Task: estimate the PBEsol result for the (010) surface of PdNiGe2 in P21/m (7.1 Å film) (remark: doubtful: it includes the strain energy of another functional's geometry).
Answer: E_surf 1.56 J/m2

Q: What does PBE give for the (0001) surface of Mn3Sn in P63/mmc (4.3 Å film)?
A: The mean NN distance is 2.645 Å, the film thickness measured between the outermost atomic centers is 2.970 Å and the minimum nearest-neighbour distance is 2.606 Å.

Task: estimate the optB88-vdW result for Cl6 Co1 Cs2 Ni1 in P-3m1.
Answer: CBM effective mass 6.83 mₑ

Q: What does PBE give for a neutral Mg interstitial in MgZnSe2 in P3m1 (36-atom cell)?
A: The computed max. energy gap near EF is 1.425 eV and the computed electronic gap between occupied and empty levels is 0.000 eV.